DFT results

monoclinic La₆AsP₄Bi (space group C2/m) by MACE-MPA-0 (machine-learned potential) => E_form -1.47 eV atom⁻¹
cubic NiF₃ (space group Pm3̄m) by PBEsol => V/N 12.6 A^3/atom
monoclinic Sc₄SeSTe₄ (space group Pm) by PET-OMAD-S+D3(BJ) (machine-learned potential) => Voigt–Reuss–Hill shear modulus 22.04 GPa, Young's modulus E in the Hill approximation 55.76 GPa, Poisson's ratio (Voigt–Reuss–Hill average) 0.265
monoclinic FeCo₃Ni (space group P2₁/m) by r2SCAN+rVV10 => magnetic moment 1.81 μB per atom